{"compound": "CsAsS3", "space_group": "Immm", "method": "HSE06", "energy of formation [eV/atom]": -0.6}
{"compound": "CuCr5Se8", "space_group": "#216", "system": "(001)-plane biaxial strain: +2.4%", "method": "WC", "net moment [μB/atom]": 1.1}
{"compound": "IrGe", "space_group": "#14", "system": "lattice parameters set to IrSi values", "method": "r2SCAN", "density of states within about 0.2 eV of the Fermi level [states/eV per atom]": 0.110}
{"compound": "In4B2P3As3", "space_group": "#156", "method": "GAM", "bulk modulus [GPa]": 60}
{"compound": "TiSn3S7Se", "space_group": "#160", "system": "uniaxial strain ε = +1% along [0001]", "method": "LAK", "mean electron mass [m_e]": 0.61}
{"compound": "TbPdC2", "space_group": "#38", "system": "lattice parameters set to TbNiC2 values", "method": "HSE06", "net moment [μB/atom]": 1.5}
{"compound": "NbVF6", "space_group": "Fm-3m", "method": "r2SCAN", "remark": "not the ground state", "lattice constant a [Å]": 8.047, "density [g/cm³]": 3.286, "mean distance to the nearest neighbour [Å]": 1.991}
{"compound": "In3Al2N2As3", "space_group": "#44", "method": "AM05", "remark": "doubtful: it includes the strain energy of another functional's geometry", "energy of formation [eV/atom]": -0.2}
{"compound": "AuCu2GeTe4", "space_group": "#121", "system": "(001)-plane biaxial strain: +1%", "method": "r2SCAN", "strain normal to the (001) plane [%]": -1.356}
{"compound": "ZrAs2O6F2", "space_group": "#164", "system": "uniaxial strain ε = +1.2% along [0001]", "method": "G0W0+BSE", "binding energy of the lowest direct exciton [eV]": 1.337, "energy of the lowest bright exciton [eV]": 6.573, "refractive index at 589 nm with excitons": 1.690}
{"compound": "FeCuAl", "space_group": "#129", "system": "++−− spin pattern", "method": "PBEsol", "net moment [μB/atom]": 0.0}
{"compound": "Li2SiTe3", "space_group": "Imm2", "method": "PET-OMAD-S+D3(BJ) (machine-learned potential)", "volume [Å³/atom]": 27}
{"compound": "In3Al2P3As2", "space_group": "#160", "system": "at 1 GPa", "method": "HSE06", "calculated band gap [eV]": 1.5}
{"compound": "Nb2Pd", "space_group": "#69", "method": "r2SCAN", "lattice constant a [Å]": 3.590, "lattice constant b [Å]": 4.298, "lattice constant c [Å]": 13.05, "density [g/cm³]": 9.639, "mean distance to the nearest neighbour [Å]": 2.781}
{"compound": "HfWTi3C5", "space_group": "R3m", "system": "at 6 GPa", "method": "r2SCAN", "lattice constant a [Å]": 3.089, "lattice constant c [Å]": 37.88, "density [g/cm³]": 9.007, "mean distance to the nearest neighbour [Å]": 2.173, "shortest distance from Hf to its first shell of neighbours [Å]": 2.243, "longest distance from Hf to its first shell of neighbours [Å]": 2.254}
{"compound": "SrRh2SiGe", "space_group": "#107", "method": "r2SCAN", "density of states within about 0.2 eV of the Fermi level [states/eV per atom]": 0.280, "energy relative to the Cm structure [meV/atom]": -2.95}
{"compound": "VPd5Te", "space_group": "#123", "method": "TM", "density of states within about 0.4 eV of the Fermi level [states/eV per atom]": 0.767, "largest spin moment on one atom [μB]": 1.666}
{"compound": "tetragonal AgInSe2", "system": "uniaxial strain ε = +1.6% along [001]", "method": "HSE06", "mean transverse strain [%]": -0.672}
{"compound": "Y3ScIn4O12", "space_group": "#6", "method": "HSE06", "calculated smallest direct gap [eV]": 4.311}
{"compound": "KH2PO3S", "space_group": "#8", "method": "vdW-DF", "mean electron mass [m_e]": 0.48}
{"compound": "Cr3SnO8", "space_group": "#3", "method": "PET-OMat-S (machine-learned potential)", "bulk modulus [GPa]": 175}
{"compound": "BaCaSnO4", "space_group": "#36", "system": "lattice parameters set to BaSrSnO4 values", "method": "HSE06", "mean distance to the nearest neighbour [Å]": 2.184, "mean distance from the Ca site to its 8 nearest neighbours [Å]": 2.741}
{"compound": "TaFe2B", "space_group": "#63", "method": "PBEsol", "net moment [μB/atom]": 0.6}
{"compound": "AgIn2AsSe2", "space_group": "#119", "method": "MS2", "energy of formation [eV/atom]": -0.3}